DFT results

TASK on r²SCAN+rVV10 geometries gives 2H-MoS2 (P63/mmc) with P on 1.56% of the S sites (5.8×10²⁰ cm⁻³) (bulk layered crystal, periodic array of neutral dopants, at the undoped r2SCAN+rVV10 lattice, no spin-orbit coupling) (remark: not checked against measurements) an energy of the conduction valley at K relative to the valley between Γ and K (undoped host) of -0.072 eV and a change on doping in the energy of the conduction valley at K relative to the valley between Γ and K of 0.005 eV.
RPBE//r²SCAN+rVV10 gives the reaction Li* + F* + CH3SH(g) → Li(SCH3)* + HF(g) at a top Li atom (originally bonded to 5 F) on LiF(100) facet (cell area 1.18 nm²) (remark: not checked against measurements) an energy change on ligand uptake of 1.77 eV.
ωB97M-V/C-PCM//B3LYP-D4 gives the cleavage of the Si–Br bond in the Si(SiH₃)₃–Br cluster model of halogen-etched silicon by OH⁻ in aqueous solution (2 additional explicit water molecules, 1 M etchant, direct pathway without adduct formation) (remark: this method missed its lab check; rough, as its top isn't a saddle) an overall free-energy barrier ΔG‡ (25 °C, largest climb from the reactants or any earlier minimum) of 33.7 kJ mol⁻¹ and a log₁₀(k_TST/s⁻¹) per bond (25 °C, [etchant] = 1 M) of 6.9.
r²SCAN+rVV10 gives the reaction Si-CH3 + CH3OH → Si-OCH3 + CH4 of one molecule with one Si-CH3 bond in porous organosilicate glass (SiCOH) with a CH3:Si ratio of 2:3 (Si₂₇C₁₈O₄₅H₅₄ model) (one site picked for a low-lying product, d(Si–C) = 1.85 Å, attacked Si bound to 3 O + 1 C, leaving C to 3 H + 1 Si, ∠Si–C–X = 111°, 111°, 112°) (remark: not checked against measurements; the glass is a bond-switching model) a relative energy ΔE of the reactant complex (free gas + empty glass = 0) of -0.44 eV.
ωB97M-V/SMD//B3LYP-D4 gives acid hydrolysis of the Al–Sb bond in the AlSb cluster model Al(OH)₂(H₂O)-SbH₂ by aqueous H₃O⁺ (3 more waters included explicitly, 1 mol dm⁻³ etchant, proceeds by hydrolysis) (remark: this method missed its lab check; the change with temperature is unreliable; the metal has fewer neighbors than in many solids, so may react far more easily than its film; the metal may hold too few waters; ωB97M-V's barriers on metals are below measured ones) an overall free-energy barrier ΔG‡ (80 °C, largest climb from the reactants or any earlier minimum) of 25.6 kJ mol⁻¹, a log₁₀(k_TST/s⁻¹) per bond (80 °C, [etchant] = 1 M) of 9.1, an overall free-energy barrier ΔG‡ (160 °C, largest climb from the reactants or any earlier minimum) of 42.4 kJ mol⁻¹ and a log₁₀(k_TST/s⁻¹) per bond (160 °C, [etchant] = 1 M) of 7.8.
HSE06 gives the Li_Zn-Na_Zn complex in wurtzite ZnO (P6₃mc) (-1 charge state, S = 1/2, symmetry close to C1) a total lithium spin population of 0.00 electrons, a total sodium spin population of 0.01 electrons, a total oxygen spin population of 0.98 electrons and a total zinc spin population of 0.01 electrons.
HSE06 on r²SCAN geometries gives an O atom (bonded to 3 Ga at 1.88 to 1.94 Å) in non-crystalline In–Ga–Zn oxide with [In]:[Ga]:[Zn] = 1:4:1 (no defects, quench #6) (remark: such values missed their lab check; a learned potential made the glass) a ¹⁷O QCC (C_Q) of 4.81 MHz.
GGA-PBEsol gives GeTe (R3m) (polar rhombohedral structure, in uniaxial strain normal to (10-10), lateral lattice held) a true stress at 0.6% elongation of 0.54 GPa, a true stress at 1.2% elongation of 1.08 GPa and a true stress at 1.65% elongation of 1.24 GPa.